Formula & System & Method & Remark & Adsorption energy of the reactant before it reacts (negative values mean binding) [eV] & Reaction energy from separated reactants to separated products [eV] & Energy change from separated reactants to products still adsorbed on the surface [eV] & ΔE_des of the gaseous product [eV] \\
\hline
H-covered Si(001)-2×1 & reaction Si3H8(g) + H* → Si2H5* + SiH4(g) (exchange with a surface group; the molecule's Si atom gives one of its own H atoms to the leaving group, and takes the surface's) at a surface Si atom, 2.36 nm² cell & RPBE//r²SCAN+rVV10 & not checked against measurements & 0.43 & 0.10 & 0.33 & -0.23 \\